First-principles data

## Mg₂Pd in Fm3̄m
DFT-LDA results
theoretical band-gap energy: 0.0 eV

## SiI₃At in Pmn2₁, pressurized to 4 GPa
DSH results
theoretical minimum vertical band gap: 2.701 eV

## Hf2ZrSnS8 in P2/m
rev-vdW-DF2 results
theoretical band-gap energy: 0.2 eV

## Mg₃La₃IrPd₂ in P6̄2m
DFT (PBEsol) results
heat of formation: -0.6 eV atom⁻¹

## Mn₂Co₃Si in P6₃/mmc, in the Ti₂Co₃Si lattice
DFT (PBEsol) results
electronic DOS in a window of about ±0.4 eV centered on the Fermi energy: 1.155 states/eV per atom
spin polarisation near the Fermi level: -28.67 %
isotropic shear modulus μ (Hill approximation): 62.35 GPa
Young's modulus E in the Hill approximation: 163.6 GPa
single-crystal elastic constant C11: 227.9 GPa
single-crystal elastic constant C12: 119.8 GPa

## TaNiPt in C2/m, pressurized to 3 GPa
r2SCAN meta-GGA results
mean atomic volume: 15 Å^3/atom

## AlSbSSe₃ in P1
RPA@r2SCAN results
heat of formation: -0.5 eV atom⁻¹

## WIrO₄ in Cmmm, -0.5% (100) biaxial strain
DFT-LDA results
electronic DOS in a window of about ±0.2 eV centered on the Fermi energy: 0.262 states/eV per atom
elastic strain energy: 1.119 meV atom⁻¹
average in-plane normal stress (+ tensile, − compressive): -3.567 GPa

## BiS in C2/m, at 3 GPa
r2SCAN+D3(BJ) results
D_calc: 8.486 g cm⁻³
average nearest-neighbor distance ⟨d_NN⟩: 2.819 Å
average distance from the Bi site to its 2 nearest neighbors: 2.819 Å
experiment: BiS (phase not stated) at ambient pressure: density 7.7 g/cm³

## NiPt₂Cu₄ in R3m
EAM (force field) results
isotropic shear modulus μ (Hill approximation): 42.66 GPa
Young's modulus E in the Hill approximation: 117.0 GPa
single-crystal elastic constant C11: 211.1 GPa
single-crystal elastic constant C12: 119.4 GPa
single-crystal elastic constant C13: 110.2 GPa
single-crystal elastic constant C33: 272.3 GPa

## NCl in P1̄
r2SCAN+rVV10 results
theoretical minimum vertical band gap: 3.322 eV

## CsLi₃Ta₄O₁₂ in Im3̄
MACE-MPA-0 (machine-learned potential) results
mean atomic volume: 12 Å^3/atom

## delafossite AgAlO2 in R-3m, +1.5% uniaxial strain along [11-20]
HSE06 hybrid DFT results
theoretical minimum vertical band gap: 4.180 eV
median optical transition energy: 6.890 eV
elastic strain energy: 2.049 meV atom⁻¹
uniaxial stress (tension positive): 3.975 GPa

## W₄SeTe₇ in Pm
rev-vdW-DF2 results
theoretical minimum vertical band gap: 0.810 eV

## LiScTaCoCu2Al3 in Pm, +1.6% biaxial strain in the (001) plane
HSE06 hybrid DFT results
theoretical band-gap energy: 0.0 eV

## Ru₂Co₂Ag in I4mm
PET-OMat-S (machine-learned potential) results
mean atomic volume: 13 Å^3/atom

## Cs₂CaClI₃ in Immm
PET-OMat-S (machine-learned potential) results
remark: without LO-TO splitting
highest Γ-point phonon frequency: 232 cm⁻¹

## MgCu₂SiTe₄ in I4̄2m
TASK results
average electron effective mass: 0.46 m_e

## YScIn₂N₄ in I4̄m2
PET-MAD-S 1.6 (machine-learned potential) results
K_0: 185 GPa

## Ca₈Bi₃SbO₂ in Amm2
HSE06 hybrid DFT results
heat of formation: -1.7 eV atom⁻¹

## Pt₂Ni₂CuRu₃ in I4mm
AM05 results
theoretical band-gap energy: 0.0 eV

## Ni₄AgSe₈ in F4̄3m
HSE06 hybrid DFT results
electronic DOS in a window of about ±0.4 eV centered on the Fermi energy: 0.413 states/eV per atom

## Cr8Ni in I4/mmm
r2SCAN meta-GGA results
heat of formation: 0.3 eV atom⁻¹

## Rb₂K₂CdBi₂ in R3̄m, -1% (101̄0) biaxial strain
r2SCAN meta-GGA results
mean atomic volume: 49 Å^3/atom

## bismuth sulfide in Pccn
mBEEF results
theoretical minimum vertical band gap: 2.014 eV
experiment: Bi2S3 (Pnma): smallest direct gap 1.7 eV (electrodeposited film)

## CaCuAs in P6̄m2
DFT-LDA results
remark: without LO-TO splitting
highest Γ-point phonon frequency: 257 cm⁻¹

## BaRh₂Ge₂ in I4/mmm
r2SCAN meta-GGA results
mean atomic volume: 21 Å^3/atom

## Mg₂ZnAl in P1
r2SCAN meta-GGA results
D_calc: 3.156 g cm⁻³
average nearest-neighbor distance ⟨d_NN⟩: 2.716 Å
a-axis length: 7.059 Å
b-axis lattice constant: 7.078 Å
cell length c: 7.125 Å

## In3GaP2Sb2 in Pm
MS1 results
electronic DOS in a window of about ±0.2 eV centered on the Fermi energy: 0.076 states/eV per atom

## KSbI4 in C2/m, +0.75% biaxial strain in the (100) plane
HSE06+D3 results
theoretical band-gap energy: 2.0 eV

## TaRh₂Al in P4/mmm
HSE06 hybrid DFT results
K_0: 244 GPa

## germanium dibromide in P3̄m1
r2SCAN+rVV10 results
K_0: 19 GPa